hybrid DFT (HSE06) gives Pd2Se3 [C2/m] a calculated band gap of 0.00 eV.
hybrid DFT (HSE06) gives Eu2H3I [P-3m1] a calculated band gap of 1.36 eV.
r²SCAN+rVV10 predicts that Bi2K2S6U [C2/m, no. 12] has a calculated band gap of 1.05 eV.
hybrid DFT (HSE06) predicts that Fe2KSe3 [Cmcm, no. 63] has a calculated band gap of 1.96 eV.
hybrid DFT (HSE06) predicts that Li7Ni5O12 [C2, no. 5] has a calculated band gap of 1.96 eV.
GW (G0W0@r²SCAN) predicts that O15Pb5Ti2Zr3 [Cmm2, no. 35] has a calculated band gap of 3.69 eV.
hybrid DFT (HSE06) gives Ca2F8MgSr [P2/m, no. 10] a calculated band gap of 8.86 eV.
DFT (r2SCAN) predicts that Nb6Sn6Sr [P6/mmm, no. 191] has a calculated band gap of 0.00 eV.